Simulation summary

Mo₂Cr₃Fe in R3̄m by r2SCAN (remark: doubtful: a missing or small moment may come from starting with too little spin, or none) -> energy of formation 0.31 eV/atom
MnIrNiAl in Pmmm by PET-OMat-S (machine-learned potential) -> energy of formation -0.49 eV/atom
CoPd₄In in Cmmm by r²SCAN+rVV10 -> energy of formation -0.26 eV/atom
MnAu₅ in Amm2 by r2SCAN (remark: not the ground state) -> energy of formation -0.11 eV/atom